Crystal; Symmetry; Functional; E_f [eV atom⁻¹]
Mn2CoPd4; P2/m, #10; r²SCAN; -0.3
SrCrO2; Cmcm; r2SCAN+U+rVV10; -2.4
Sm3Pt4Al4; Immm, #71; GGA-PBE; -1.1
Th2Pt3Si5; Ibam, #72; r²SCAN; -1.0
NiV2O6; P-3, #147; r²SCAN; -2.2
Mn2MoO4; C2/c; r2SCAN+U+rVV10; -2.0
CsTaS3; Cmc2_1, #36; r2SCAN+rVV10; -1.4
SrPo; Fm-3m, #225; r2SCAN+rVV10; -1.8
Ca3Cd4Si2; Imm2, #44; r²SCAN; -0.3
La2AgAl; P4/mmm; r²SCAN; -0.3
GdMg7; R-3m, #166; GGA-PBE; 0.0
Sr2CoIrO6; P-1, #2; r2SCAN+U; -2.0
CeNi6Si2; Cmcm, #63; r²SCAN; -0.4
Li3Mn2SnAs; P4/nmm, #129; r²SCAN; -0.5
cubic double perovskite Ba2MgWO6; -; r2SCAN+U; -3.0
Sr4AuN2I; R-3m, #166; r²SCAN; -1.0